Calculated properties

When a (100) slab of Co<sub>3</sub>Mn<sub>4</sub>Rh in I4/mmm (10.1 Å thick film) is calculated with PET-OMat-S (machine-learned potential), the surface energy per unit area is 2.24 J/m^2.

We ran LAK on a (101) slab of La<sub>2</sub>O<sub>5</sub>Pd<sub>2</sub> in P4<sub>2</sub>/m (8.5 Å thick film) (remark: doubtful: it includes the strain energy of another functional's geometry) and found that its surface energy per unit area is 1.40 J/m^2.

We ran LDA on a (010) slab of HfNi<sub>2</sub>Ti in P2<sub>1</sub>/m (7.9 Å thick film) (remark: doubtful: it includes the strain energy of another functional's geometry) and found that its surface energy per unit area is 2.38 J/m^2.

We ran PET-MAD-S 1.6 (machine-learned potential) on a (100) slab of Ba<sub>4</sub>I<sub>5</sub>Sb in C2/m (10.1 Å thick film) (remark: doubtful) and found that its surface energy per unit area is 0.13 J/m^2.

We ran SevenNet-l3i5 (machine-learned potential) on a (001) slab of Hf<sub>2</sub>O<sub>8</sub>TiW in Immm (10.1 Å thick film) and found that its surface energy per unit area is 0.84 J/m^2.

We ran PET-OMAD-S (machine-learned potential) on the (010) surface of Mg2CdZnS4 in Cm (9.9 Å film) and found that its surface energy per unit area is 0.49 J/m^2.

We ran HSE on the (110) surface of Co6Ni3Cu in Amm2 (7.6 Å film) (remark: doubtful: it includes the strain energy of another functional's geometry) and found that its surface energy per unit area is 1.86 J/m^2.

We ran r²SCAN on a (101) slab of Ge<sub>2</sub>Ru<sub>3</sub>V in P4/mmm (5.7 Å thick film) and found that its surface energy per unit area is 2.15 J/m^2.

We ran HSE on a (11-20) slab of Al<sub>2</sub>Cu<sub>2</sub>Pt in P3m1 (6.1 Å thick film) (remark: doubtful: it includes the strain energy of another functional's geometry) and found that its surface energy per unit area is 1.37 J/m^2.

We ran r²SCAN on the (101) surface of CuGaAl in P4/nmm (9.9 Å film) and found that its surface energy per unit area is 1.27 J/m^2.

When the (10-10) surface of La6GaSn2 in P-62m (21.2 Å film) is calculated with HSEsol (remark: doubtful: it includes the strain energy of another functional's geometry), the surface energy per unit area is 0.97 J/m^2.

We ran HSE on a (110) slab of P<sub>2</sub>Pd<sub>7</sub>Sn in Fmmm (7.9 Å thick film) (remark: doubtful: it includes the strain energy of another functional's geometry) and found that its surface energy per unit area is 1.06 J/m^2.

When the (100) surface of Hf2IrSi2 in P4/mbm (6.2 Å film) is calculated with rev-vdW-DF2 (remark: doubtful: it includes the strain energy of another functional's geometry), the surface energy per unit area is 2.30 J/m^2.

We ran HSE on a (010) slab of Au<sub>4</sub>PdSc in C2/m (4.3 Å thick film) (remark: doubtful: it includes the strain energy of another functional's geometry) and found that its surface energy per unit area is 1.15 J/m^2.

When a (0001) slab of As<sub>3</sub>BaMn<sub>3</sub> in P6<sub>3</sub>/m (10.2 Å thick film) is calculated with PET-OMat-S (machine-learned potential), the surface energy per unit area is 0.78 J/m^2.

When a (100) slab of CaGa<sub>2</sub>PdPt in P4/nmm (8.2 Å thick film) is calculated with HSE (remark: doubtful: it includes the strain energy of another functional's geometry), the surface energy per unit area is 1.06 J/m^2.

We ran r²SCAN on a (11-20) slab of SeZn in R3m (4.0 Å thick film) and found that its surface energy per unit area is 0.33 J/m^2. Experimentally, SeZn (F-43m) has a surface energy of 0.6 J/m² ((110) face, fracture energy, fracture experiments).

We ran HSE on a (010) slab of O<sub>3</sub>SiSr in Pna2<sub>1</sub> (5.6 Å thick film) and found that its surface energy per unit area is 0.60 J/m^2.

We ran HSE12s on a (10-10) slab of Al<sub>6</sub>MnSi<sub>2</sub> in P-62m (11.8 Å thick film) (remark: doubtful: it includes the strain energy of another functional's geometry) and found that its surface energy per unit area is 0.94 J/m^2.

We ran vdW-DF-C09 on a (10-10) slab of Ru<sub>4</sub>ScZr<sub>3</sub> in R-3m (5.3 Å thick film) (remark: doubtful: it includes the strain energy of another functional's geometry) and found that its surface energy per unit area is 2.76 J/m^2.

We ran GGA-PBEsol on a (101) slab of Au<sub>4</sub>GeMg<sub>5</sub> in P4/mmm (9.5 Å thick film) and found that its surface energy per unit area is 1.14 J/m^2.

When the (11-20) surface of Al5PSb4 in R3m (8.5 Å film) is calculated with HISS (remark: doubtful: it includes the strain energy of another functional's geometry), the surface energy per unit area is 0.65 J/m^2.

We ran r²SCAN on a (11-20) slab of CoFe<sub>5</sub>Mn<sub>2</sub> in R3m (6.0 Å thick film) (remark: doubtful) and found that its surface energy per unit area is -0.06 J/m^2.

We ran SevenNet-l3i5 (machine-learned potential) on a (110) slab of PdRhYZn in F-43m (11.4 Å thick film) and found that its surface energy per unit area is 0.72 J/m^2.